Computed values

Q: What does the study of a defect (r2SCAN+rVV10, along one configuration coordinate) give for P_{S} in Li2SiS3 (Cmc2_1, No. 36)?
A: The room-temperature spectral width of the acceptor emission is 0.45 eV and the HR factor of the defect is 10.7.

Task: estimate the r2SCAN+rVV10 result for the (110) face of LiAuIn2 (Fm-3m, No. 225) (remark: perhaps lowered by a distortion).
Answer: surface formation energy 0.57 J/m2

Task: estimate the DFT-r2SCAN result for Dy2O3 (Pnma) (remark: 4f levels left out).
Answer: calculated lowest direct bandgap 3.21 eV
In experiments on Dy2O3 (Ia-3), the band gap is 4.8 eV.

Task: estimate the HSE06+D3 result for Cs3Li2CuTe3 (Cmme).
Answer: calculated lowest direct bandgap 2.32 eV, calculated E_gap with SO coupling 1.98 eV, theoretical density 5.12 g/cm³ and signed distance to the hull of all other phases (positive above) 21 meV/atom

Q: What does DFT-HSE06 give for olivine-type Mg2SiS4?
A: The calculated lowest direct bandgap is 4.03 eV.

Task: estimate the DFT-r2SCAN result for GdScTeO6 (P321, No. 150) (face: (1 0 1)).
Answer: γ_(101) for the most stable termination 1.18 J/m2

Q: What does band alignment in G0W0 (on r2SCAN's bands) give for the (001) face of HgCd2O2(OH)Cl (C2/m, No. 12)?
A: The quasiparticle ionisation energy (IE) from G_0W_0 is 9.30 eV and the EA (G0W0, most stable surface) is 6.23 eV.

Q: What does DFT-r2SCAN give for CsRb2 (Fd-3m, No. 227)?
A: The theoretical density is 1.57 g/cm³, the signed distance to the hull of all other phases (positive above) is 13 meV/atom, the cohesive energy is 0.72 eV atom⁻¹ and the N(E_F) is 0.87 per eV per atom.

Task: estimate the DFT-r2SCAN result for CuAlSi2P4 (P-42m, No. 111).
Answer: volume 18.4 A^3/atom

Task: estimate the DFT-r2SCAN result for MnAl12 (Im-3).
Answer: theoretical density 3.03 g/cm³, signed distance to the hull of all other phases (positive above) 3 meV/atom, cohesive energy 3.63 eV atom⁻¹ and N(E_F) 0.29 per eV per atom

Task: estimate the DFT-r2SCAN result for LaLuO2 (R-3m).
Answer: net magnetization 0.00 μB/atom

Q: What does r2SCAN+U give for MgW4O12 (P1, No. 1)?
A: The compression modulus is 108 GPa.